DFT results

compound, case, method, remark, "log10 of the net rate per site in s⁻¹, ignoring competing reactions (150 °C)", "log10 of the net rate per site in s⁻¹, ignoring competing reactions (250 °C)", "log10 of the net rate per site in s⁻¹, ignoring competing reactions (350 °C)", "log10 of the net rate per site in s⁻¹, ignoring competing reactions (450 °C)"
a-Si2N2O with mixed termination (1.7 NH2 + 3.4 OH + 3.4 NH per nm²), "reaction O-H* + Hf(OtBu)4 → O-Hf(OtBu)3* + tBuOH (Hf(OtBu)4 = tetrakis(tert-butoxo)hafnium), 1.18 nm² slab cell, gas phase at 10 Pa", transition-state theory on optB88-vdW//r2SCAN+rVV10, "r2SCAN+rVV10 missed its lab check on sticking probabilities; a lower, reacted state exists; crowded by its periodic images; its edge-sharing tetrahedra may be unusually reactive; one patch of a glass that a learned potential made; the slab has a lower form", 4.1, 4.0, 3.8, 2.8
"ZnO(0001) (wurtzite, hydroxylated, bridging OH 5.6/nm²)", "reaction Mo(CO)6 → MoC6O6* (in which the surface's O-H bond parts), 1.08 nm² slab cell, gas phase at 10 Pa", transition-state theory on rev-vdW-DF2//r2SCAN+rVV10, "this method missed its lab check on sticking probabilities; the polar slab has an unscreened field; the product can fall back, so it assumes a further step that takes 1 s", -2.5, -4.9, -6.5, -7.7